A C atom (in C4H11OSi; bonded to 3 H and Si; one of 2 alike) of the adsorbed product of the step O-H* + SiMe3(OEt) → O-SiMe2(OEt)* + CH4 on SiO2(101) (α-cristobalite, single SiOH: 4.9 nm⁻²) (areal coverage of 0.61 per square nanometer) was studied in HSE06 ΔSCF on r2SCAN+rVV10 geometries (remark: its lab check passed, but had no case like this; the product may have lower forms), where its C 1s binding energy (referenced to the vacuum level of the adsorbate-free surface, calibrated to one measured line) equals 290.14 eV.

Within r2SCAN ΔSCF on r2SCAN+rVV10 geometries, a C atom (in C4H9S; bonded to 3 H and C) of reacted BuSH (split into C4H9S (on Ru) and H (on Ru)) on adsorbate-free Ru(0001) (areal coverage of 0.99 per square nanometer) (remark: its lab check passed, but had no case like this; other products may be lower) is found to have a binding energy of the C 1s photoemission line (zero at the Fermi level, calibrated using one measured line) of 284.57 eV.